First-principles data

trigonal Cu$_2$InGaO$_4$ [P$\bar{3}$m1, no. 164], germanium substitutional on gallium, 1/4 substitution by PET-OMat-S (machine-learned potential) → energy of substitution 1.68 eV
hexagonal Ti$_2$PtAl$_3$ (10$\bar{1}$0) [P6$_3$/mmc, no. 194], 13.4 Å thick film by MACE-MPA-0 (machine-learned potential) → surface energy 1.59 J/m^2
cubic TaCo$_4$Ag [F$\bar{4}$3m, no. 216], copper substitutional on silver, 1/4 substitution by r2SCAN (remark: doubtful: it includes the strain energy of another functional's geometry) → energy of substitution -0.39 eV
rhombohedral Hf$_2$ZrN$_2$ [R3m, no. 160], carbon substitutional on nitrogen (site 1 of 2), 1/14 substitution by PBEsol → mean density of states in a window of roughly ±0.4 eV centred on E$_F$ 0.606 states/eV per atom